Simulation summary

rutile-phase TiO2(110) without adsorbates, reaction MeOH → OMe* + H* (dissociative adsorption), 1.15 nm² simulation cell | r²SCAN+rVV10 (remark: sensitive to the slab's thickness) | length of the new H-O bond in the product 0.97 Å | length of the new O-Ti bond in the product 1.80 Å